First-principles data

isolated neutral Cr–Sr atom pair, b = 0 trajectory on the lowest electronic state found, as a function of relative translational energy / scalar-relativistic LDA (remark: not checked against measurements) / classical turning point at 1 eV: 2.065 Å / classical turning point at 3 eV: 1.803 Å / classical turning point at 10 eV: 1.529 Å / classical turning point at 30 eV: 1.294 Å / classical turning point at 100 eV: 1.032 Å / classical turning point at 300 eV: 0.803 Å
gas-phase dissociative ionization e⁻ + Mg(OMe) → Mg + OCH3⁺ (rearranged) + 2 e⁻ / CCSD(T)//ωB97X-D3(BJ) (remark: not checked against measurements) / thermochemical threshold at 0 K: 9.70 eV